Simulation summary

gas-phase reaction Al(iPr-amd)Cl2 → Al(CH3CH(CH3)NC(CH3)NCHCH3)Cl2 + CH3, iPr-amd: N,N'-diisopropylacetamidinate
functional: optB88-vdW//PBE0-D3(BJ)
remark: not checked against measurements
ΔHr(T = 298 K): 299.9 kJ mol⁻¹

PH₃ adsorbate on the clean (111) surface of aluminum, adsorbed as the whole molecule, 0.91 per square nanometre
functional: rev-vdW-DF2
shortest adsorbate–surface P–Al distance: 2.56 Å